According to r2SCAN on HSE06 geometries, a Si-on-N antisite in β-silicon nitride (charge +2, spin 1/2, on the N site with 3 Si at a mean 1.73 Å, about C1 symmetry, nucleus: N with 3 Si at 1.68 to 1.75 Å, 3.03 Å from the atom with the most spin) (remark: in a test radical the isotropic part was over 25% off the all-electron value) has an isotropic part of the nitrogen-14 hyperfine tensor of 19.1 MHz and a nitrogen-14 anisotropic hyperfine parameter (A∥ − a)/2 of 5.24 MHz.